First-principles data

## orthorhombic calcium manganese antimonide (CaMnSb3) (Pbcm)
DFT-r2SCAN results
site magnetic moment (max.): 3.80 μ_B
saturation magnetization: 0.00 T
absolute spin polarisation at the Fermi level: 0.00 %
energetic preference for ferromagnetism over the lowest-lying alternative ordering: -29 meV per magnetic atom

## LiSr6Y2O9 (P-31m), (2-1-11) surface
DFT-r2SCAN results
surface energy γ: 0.59 J/m²

## CaSnTe2 (Pm)
r²SCAN, of the electrons alone, at long wavelengths results
Δn: 0.511
index of refraction: 4.525

## monoclinic Bi3I6Te2Tl (Pc), (210) surface plane
r²SCAN+rVV10 results
surface energy γ: 0.24 J/m²

## tetragonal Cd2ClP (I-42d)
r²SCAN+rVV10 results
average volume per atom: 27.3 Å³ per atom

## triclinic calcium copper tungsten oxide (Ca2CuWO6) (P-1)
r²SCAN+U results
magnetization M: 0.00 Bohr magnetons per atom

## tetragonal calcium lead selenide (CaPb4Se5) (I4/m)
r²SCAN+rVV10 results
average volume per atom: 28.4 Å³ per atom

## orthorhombic cobalt iron sulfide (CoFe2S3) (Imm2)
DFT-r2SCAN results
modulus of elasticity in shear: 24 GPa
modulus of elasticity: 64 GPa

## zinc blende GaSb (F-43m)
r²SCAN+rVV10 results
modulus of elasticity in shear: 35 GPa
modulus of elasticity: 87 GPa
experiment: shear modulus = 35.4 GPa (zincblende, isotropic polycrystal average), Young's modulus = 76 GPa (sphalerite)

## cubic Ca2O7Te2 (Fd-3m)
r²SCAN, from the optical spectrum results
ωp,intra: 2.82 eV

## orthorhombic neodymium manganese boride (NdMnB4) (Pbam), (121) surface plane
DFT-r2SCAN results
E_vac − EF: 3.30 eV

## hexagonal titanium niobium oxide (TiNb3O6) (P6322)
r²SCAN+U results
density ρ: 6.05 g/cm3
energy above the convex hull of competing phases: 28 meV per atom